DFT results

- NaLiScMnSe₄ [P2/m]: r2SCAN+rVV10 (remark: doubtful: it includes the strain energy of another functional's geometry) energy of mixing ΔE_mix (reference states: Li₂ScMnSe₄ and Na₂ScMnSe₄, both in space group P2/m) 16.87 meV per atom